Compound & Space group & Case & Method & Remark & ²⁹Si a_iso [MHz] & ²⁹Si dipolar hyperfine coupling T (A∥ = a_iso + 2T) [MHz] \\
\hline
α-quartz SiO2 & P3221 & interstitial Ag, charge +2, spin 1/2, about C2 symmetry, nucleus: Si with 4 O at 1.59 to 1.66 Å, 3.36 Å from the atom with the most spin, mean of 2 alike & PBEsol on HSE06 geometries & the isotropic part lacks core polarization & 2.43 & -0.24 \\
diamond cubic Si & Fd-3m & Te on Si's site next to a vacancy of Si, charge +1, spin 1/2, about Cs symmetry, nucleus: Si with 4 Si at 2.35 to 2.36 Å, 5.91 Å from the atom with the most spin, mean of 2 alike & r²SCAN on HSE06 geometries & the isotropic part lacks core polarization & -12.4 & -2.02 \\
beta-Si3N4 & P63/m & interstitial O next to interstitial O, charge -1, spin 1/2, about C1 symmetry, nucleus: Si with 1 O at 1.59 Å and 3 N at 1.69 to 1.71 Å, 1.71 Å from the atom with the most spin & DD-PBE0 on HSE06 geometries & the isotropic part lacks core polarization & 22.6 & -1.93 \\
sinoite (Si2N2O) & - & N-site vacancy, charge +2, spin 1/2, about C1 symmetry, nucleus: Si with 1 O at 1.67 Å and 3 N at 1.71 to 1.72 Å, 5.17 Å from the atom with the most spin & DFT-HSE06 & this charge is never the stable one; the isotropic part lacks core polarization & -9.85 & -1.24 \\
4H-SiC & - & vacancy–F complex (V_{Si}–F_{C}), 4H polytype, charge 0, spin 1/2, on the hexagonal site of C and the quasi-cubic site of Si, about C1 symmetry, nucleus: Si with 4 C at 1.83 to 1.90 Å, 1.83 Å from the atom with the most spin, the 2nd highest in isotropic coupling's size of 3 such & r²SCAN on HSE06 geometries & the isotropic part lacks core polarization & 27.5 & 0.44 \\